According to r2SCAN, BiAlO3 [R32] has an electron band mass of 0.60 mₑ.

According to PBEsol, CuInW2O8 [P2] (remark: doubtful) has an electron band mass of 2.06 mₑ.

At the LDA level, YInN₂ [I4₁/amd, no. 141] shows an electron band mass of 0.20 mₑ.

According to r2SCAN, Mg2CdSn5Se8 [Pm] has an electron band mass of 0.28 mₑ.

At the PBE level, ordered Cd₀.₅Zn₀.₅S [P3m1, no. 156] (ε_[11-20] = +1%, uniaxial) shows an electron band mass of 0.14 mₑ.

At the PBEsol level, fluorite TiO₂ [Fm-3m, no. 225] shows an electron band mass of 0.68 mₑ. As measured, TiO2 (anatase, I41/amd) has an electron mass of 1 m_e (approximate).

At the PBE level, GaAl₂BN₄ [P3m1, no. 156] shows an electron band mass of 0.31 mₑ.

According to LDA, ordered Hf₀.₇₅Ti₀.₂₅O₂ [Pm-3m, no. 221] has an electron band mass of 1.41 mₑ.

According to r2SCAN, CaVAsO6 [Cm] (+0.5% biaxial strain in the (001) plane) (remark: doubtful) has an electron band mass of 4.69 mₑ.

According to PBE, LaNbO4 [Cmmm] has an electron band mass of 0.84 mₑ.

According to PBEsol, cubic perovskite CaHfO3 [Pm-3m] (at 9 GPa) has an electron band mass of 0.47 mₑ.

According to optB86b-vdW, ordered W₀.₅Mo₀.₅SSe [P3m1, no. 156] has an electron band mass of 0.55 mₑ.

According to mBJ, SnCdO₂ [P4mm, no. 99] (at the lattice parameters of SnGeO₂) has an electron band mass of 0.35 mₑ.

According to rev-vdW-DF2, ordered W₀.₅Mo₀.₅S₁.₇₅Se₀.₂₅ [Cm, no. 8] (remark: doubtful) has an electron band mass of 0.54 mₑ.

At the LDA level, Pb₂SnI₆ [P3m1, no. 156] (+3% (0001) biaxial strain) shows an electron band mass of 0.35 mₑ.

At the PBE level, ordered Hf₀.₅Zr₀.₅O₂ [I4₁/a, no. 88] (ε_[001] = -0.8%, uniaxial) shows an electron band mass of 0.85 mₑ.

At the PBEsol level, Ga₇Te₁₀ [R32, no. 155] (under 8 GPa pressure) shows an electron band mass of 0.26 mₑ.

According to r2SCAN, ordered Zn₀.₅Hg₀.₅S [R3m, no. 160] has an electron band mass of 0.10 mₑ.

At the PBE+D3(BJ) level, a 2D sheet of AsSbSTe₂ (both in-plane lattice constants changed by -1.5%) shows an electron band mass of 0.10 mₑ.

At the r2SCAN level, LaYHf2O7 [Imma] (+1% biaxial strain in the (100) plane) shows an electron band mass of 0.71 mₑ.

At the PBE level, Ba₂ScTaO₆ [Pmm2, no. 25] (ε_[100] = -1.5%, uniaxial) (remark: doubtful) shows an electron band mass of 0.67 mₑ.

According to PBEsol, NaNbSe2 [P63/mmc] (-1.2% biaxial strain in the (0001) plane) has an electron band mass of 0.47 mₑ.

According to LDA, Ga₅AlN₆ [P3m1, no. 156] has an electron band mass of 0.20 mₑ.

According to PBE+D3, AlB₃N₄ [Imm2, no. 44] (under 1.5 GPa pressure) (remark: doubtful) has an electron band mass of 0.86 mₑ.

At the r2SCAN level, trigonal K₂GeF₆ (ε_[0001] = -0.75%, uniaxial) shows an electron band mass of 0.69 mₑ.

According to PBE, cubic CaTiO₃ [Pm-3m, no. 221] (under 1.5 GPa pressure) has an electron band mass of 0.54 mₑ.

According to PBEsol, SrMgF₄ [P4/nmm, no. 129] has an electron band mass of 0.52 mₑ.

At the PBEsol level, Ge₂SeSO₆ [Pm, no. 6] shows an electron band mass of 0.67 mₑ.

At the r2SCAN level, a 2D sheet of Bi₂InSbTe₆ shows an electron band mass of 0.33 mₑ.

According to LDA, AgYSTe [R3m, no. 160] (remark: doubtful) has an electron band mass of 0.22 mₑ.

According to BLYP+D3(BJ), moschelite (HgI) [I4/mmm, no. 139] (uniaxial [100] strain of +1.5%, laterally clamped) (remark: doubtful) has an electron band mass of 0.13 mₑ.

At the LDA level, GeBiInS₄ [R3m, no. 160] (remark: doubtful: the gap is so narrow that the bands may be inverted) shows an electron band mass of 0.29 mₑ.